{"formula": "monoclinic Ni₄GeB", "sg": "No. 11", "xc": "DFT (r2SCAN)", "volume [Å³ per atom]": 10}
{"formula": "orthorhombic Ag₂GeTeS₂", "sg": "No. 44", "xc": "an optimally tuned hybrid with spin-orbit coupling", "calculated band gap [eV]": 1.1}
{"formula": "orthorhombic KBi₂CuS₄ (110) surface", "sg": "No. 36", "xc": "r²SCAN+rVV10", "surface energy [J/m²]": 0.5}
{"formula": "tetragonal Na₂CdGeS₄", "sg": "No. 82", "xc": "hybrid DFT (HSE06)", "calculated least direct gap [eV]": 3.47, "calculated band gap with spin-orbit coupling [eV]": 3.44, "density [g/cm³]": 2.95, "energy above competing phases [meV/atom]": 7}
{"formula": "cubic Mn₂CoAl", "sg": "No. 216", "xc": "DFT (r2SCAN)", "shear modulus [GPa]": 93, "Young's modulus [GPa]": 216}
{"formula": "hexagonal BaAl2O4", "sg": "P63", "case": "(10-12) surface", "xc": "DFT (r2SCAN)", "surface energy [J/m²]": 1.5}
{"formula": "cubic Bi₂₄SnGeO₄₀", "sg": "No. 195", "xc": "HSEsol", "energy of formation [eV per atom]": -1.2}
{"formula": "orthorhombic NaTbZnSe₃", "sg": "No. 63", "xc": "hybrid DFT (HSE06)", "remark": "4f levels left out", "calculated band gap [eV]": 2.9}